Simulation summary

## SnNi$_{8}$La$_{3}$ in Cm, neutral vacant Ni site (site 1 of 4), 36-atom host supercell, chemical potentials taken from the elemental phases
PBEsol results
remark: doubtful: a reported test of magnetic order or of stability may not show what is said of it
formation energy: 0.20 eV

## CoIrHfSc in F-43m, neutral Co on the Sc site, 32-atom host supercell, chemical potentials taken from the elemental phases
r2SCAN+rVV10 results
remark: doubtful: it includes the strain energy of another functional's geometry
formation energy: 2.08 eV

## monoclinic WO$_{3}$ in P2$_{1}$/c, Sc atom occupying a W lattice site (site 1 of 2), 1 out of 8
vdW-DF2 results
remark: doubtful
net spin moment of the cell: 3.003 μB

## VTlK$_{2}$Se$_{4}$ in I-42m, (001) surface, 7.6 Å thick layer
HSE06 results
calculated smallest direct gap: 2.474 eV

## Co25Pb2 in Immm, close pair
EAM (force field) results
interaction energy of the pair (negative for attraction): -0.461 eV

## Mo$_{3}$N$_{2}$ in R-3c, (10-11) surface, 6.2 Å thick layer
r2SCAN results
mean distance to the nearest neighbour: 2.035 Å
distance between the film's outermost nuclei: 5.287 Å
shortest distance between two atoms: 1.996 Å

## NaBTiO$_{4}$ in I-4, (100) surface, 4.9 Å thick layer
HSE06 results
calculated band gap: 5.70 eV

## Al$_{4}$Ga$_{2}$In$_{3}$ScN$_{10}$ in C2
PET-MAD-S 1.6 (machine-learned potential) results
shear modulus (Hill average): 86.92 GPa
Young's modulus (Hill average): 223.9 GPa
highest zone-centre vibration of the computed cell: 766.8 cm⁻¹
energy of mixing from In2GaAl2N5 and Sc2GaAl2N5 in the I-4m2 structure: 4.941 meV/atom
Poisson's ratio (Hill average): 0.288
longitudinal speed of sound in a polycrystal: 7.499 km/s

## VPd in P4/nmm, (001) surface, 17.8 Å film
LDA results
remark: doubtful: it includes the strain energy of another functional's geometry
surface energy: 2.23 J/m²

## Cu$_{3}$ZnS$_{4}$ in P-43m
LDA results
density of states within about 0.4 eV of the Fermi level: 0.641 states/eV per atom
highest zone-centre vibration of the computed cell: 339.7 cm⁻¹

## HgGa2Te2Se2 in P1
PET-OMAD-S (machine-learned potential) results
bulk modulus: 31 GPa

## ordered Cd$_{0.375}$Zn$_{0.625}$Te in R3m, neutral vacant Te site (site 1 of 8), 48-atom host supercell, chemical potentials taken from the elemental phases
PBEsol results
formation energy: 2.99 eV